Formula & Case & Method & Smallest bond length r(N–Sc) at the defect centre [Å] \\
\hline
cubic scandium oxide & missing O atom adjacent to a N-for-O substitution, C1 geometry, q = +1 & HSE06 at r2SCAN's lattice & 1.993 \\